{"compound": "rhombohedral As4S3", "space_group": "#166", "method": "r2SCAN+D3(BJ)", "crystal density [g/cm3]": 4.397, "⟨dNN⟩ [angstrom]": 2.511, "lattice constant a [angstrom]": 3.609, "unit-cell parameter c [angstrom]": 39.76, "first-shell ⟨d⟩ at the S site [angstrom]": 2.576, "measured": "As4S3 (α-dimorphite, Pnma): density 3.57 g/cm³ (X-ray density, X-ray diffraction)"}
{"compound": "rhombohedral SrCa6", "space_group": "#148", "method": "DFT-PBEsol", "crystal density [g/cm3]": 1.865, "⟨dNN⟩ [angstrom]": 3.741, "lattice constant a [angstrom]": 16.35, "unit-cell parameter c [angstrom]": 3.786, "⟨d⟩ from the Sr site to its 8 NNs [angstrom]": 3.833}
{"compound": "Sc4PAsBi2", "space_group": "Cmmm", "system": "P2/m order with 62% unlike pairs", "method": "DFT-r2SCAN", "crystal density [g/cm3]": 6.202, "⟨dNN⟩ [angstrom]": 2.842}
{"compound": "orthorhombic LaMnAl", "space_group": "#74", "method": "DFT-PBEsol", "crystal density [g/cm3]": 6.067, "⟨dNN⟩ [angstrom]": 2.887, "lattice constant a [angstrom]": 5.482, "lattice constant b [angstrom]": 5.737, "unit-cell parameter c [angstrom]": 7.688, "⟨d⟩ from the La site to its 16 NNs [angstrom]": 3.292}
{"compound": "hexagonal Fe4SnC2Se", "space_group": "#187", "method": "DFT-r2SCAN", "crystal density [g/cm3]": 7.670, "⟨dNN⟩ [angstrom]": 2.156, "lattice constant a [angstrom]": 3.097, "unit-cell parameter c [angstrom]": 11.60, "⟨d⟩ from the Fe site to its 3 NNs [angstrom]": 2.010}
{"compound": "tetragonal TiMnAg6", "space_group": "#123", "method": "DFT-r2SCAN", "crystal density [g/cm3]": 8.976, "⟨dNN⟩ [angstrom]": 2.897, "lattice constant a [angstrom]": 4.104, "unit-cell parameter c [angstrom]": 8.236, "⟨d⟩ from the Ag site to its 12 NNs [angstrom]": 2.905}
{"compound": "trigonal Pt2VMo2Se10", "space_group": "#164", "method": "rVV10", "crystal density [g/cm3]": 7.147, "⟨dNN⟩ [angstrom]": 2.570, "lattice constant a [angstrom]": 3.599, "unit-cell parameter c [angstrom]": 29.47, "⟨d⟩ from the Pt site to its 6 NNs [angstrom]": 2.530}
{"compound": "rhombohedral Na5CuAs2", "space_group": "#166", "method": "DFT-HSE06", "crystal density [g/cm3]": 2.990, "⟨dNN⟩ [angstrom]": 2.766, "lattice constant a [angstrom]": 5.037, "unit-cell parameter c [angstrom]": 24.90, "first-shell ⟨d⟩ at the Na site [angstrom]": 3.378}
{"compound": "monoclinic Co5Ni7", "space_group": "#12", "method": "DFT-PBEsol", "crystal density [g/cm3]": 9.394, "⟨dNN⟩ [angstrom]": 2.436, "lattice constant a [angstrom]": 10.41, "lattice constant b [angstrom]": 3.469, "unit-cell parameter c [angstrom]": 6.907, "conventional-cell β [deg]": 90.14}
{"compound": "trigonal TiTa3CN3", "space_group": "#156", "method": "DFT-r2SCAN", "crystal density [g/cm3]": 12.49, "⟨dNN⟩ [angstrom]": 2.172, "lattice constant a [angstrom]": 3.040, "unit-cell parameter c [angstrom]": 10.70, "⟨d⟩ from the Ta site to its 6 NNs [angstrom]": 2.215}
{"compound": "rhombohedral Hf5Al2C3", "space_group": "#166", "method": "DFT-r2SCAN", "crystal density [g/cm3]": 10.38, "⟨dNN⟩ [angstrom]": 2.402, "lattice constant a [angstrom]": 3.270, "unit-cell parameter c [angstrom]": 50.91, "first-shell ⟨d⟩ at the Hf site [angstrom]": 2.275}
{"compound": "monoclinic BaBiPS4", "space_group": "#12", "method": "DFT-r2SCAN", "crystal density [g/cm3]": 4.556, "⟨dNN⟩ [angstrom]": 2.371, "lattice constant a [angstrom]": 14.45, "lattice constant b [angstrom]": 6.611, "unit-cell parameter c [angstrom]": 7.865, "conventional-cell β [deg]": 101.3}
{"compound": "orthorhombic Ag7Cu", "space_group": "#47", "method": "DFT-r2SCAN", "crystal density [g/cm3]": 10.22, "⟨dNN⟩ [angstrom]": 2.805, "lattice constant a [angstrom]": 2.904, "lattice constant b [angstrom]": 5.814, "unit-cell parameter c [angstrom]": 7.876, "shortest Ag nearest-neighbor distance [angstrom]": 2.769}
{"compound": "CoPtAgCu", "space_group": "Pmm2", "method": "DFT-r2SCAN", "crystal density [g/cm3]": 12.55, "⟨dNN⟩ [angstrom]": 2.595, "lattice constant a [angstrom]": 2.711, "lattice constant b [angstrom]": 4.579, "unit-cell parameter c [angstrom]": 4.533, "⟨d⟩ from the Pt site to its 12 NNs [angstrom]": 2.716}
{"compound": "tetragonal Sc2PtGa", "space_group": "#123", "method": "DFT-r2SCAN", "crystal density [g/cm3]": 8.070, "⟨dNN⟩ [angstrom]": 2.860, "lattice constant a [angstrom]": 3.358, "unit-cell parameter c [angstrom]": 6.472, "⟨d⟩ from the Pt site to its 8 NNs [angstrom]": 2.846}
{"compound": "Nb6FeRu", "space_group": "Pm-3", "method": "DFT-r2SCAN", "crystal density [g/cm3]": 8.958, "⟨dNN⟩ [angstrom]": 2.611, "lattice constant a [angstrom]": 5.097, "⟨d⟩ from the Ru site to its 12 NNs [angstrom]": 2.853}